DFT results

Formula	Space group	Functional	Average volume per atom [Å^3/atom]
Mg4NiPdGe2	P-6m2	PET-OMat-S (machine-learned potential)	17